Task: estimate the HSE06 result for SrLi2Ag (Cmcm).
Answer: bulk modulus B 19 GPa

Q: What does WC give for the Lu-Al compound LuAl2 (P6/mmm, #191) (remark: doubtful: it includes the strain energy of another functional's geometry)?
A: The enthalpy of formation is -0.48 eV per atom.

Q: What does PBEsol give for Fe2BC3 (Fmm2, #42)?
A: The magnetic moment is 0.66 μ_B/atom.

Q: What does r2SCAN give for the Sr-Zn-Ga compound SrZn3Ga (I4mm, #107)?
A: The average volume per atom is 20.1 Å^3/atom.

Q: What does PBEsol+SOC give for the Co-Al compound CoAl5 (P-62m, #189)?
A: The DOS within ~0.2 eV of EF is 0.673 states/eV per atom.

Q: What does SOGGA give for the Ir-Re compound IrRe3 (Pm-3m, #221)?
A: The average volume per atom is 14.3 Å^3/atom.

Q: What does HSE06+D3(BJ) give for 1T-SiTe2 (P-3m1) (remark: doubtful: the k-mesh, or the interpolation on it, may be too coarse)?
A: The DOS within ~0.2 eV of EF is 0.309 states/eV per atom and the avg. Fermi velocity vF is 5.612 10⁵ m/s.

Q: What does PET-OMAD-S (machine-learned potential) give for In2AlN2P (P3m1) (remark: without LO-TO splitting)?
A: The top zone-centre optical mode is 718 cm⁻¹.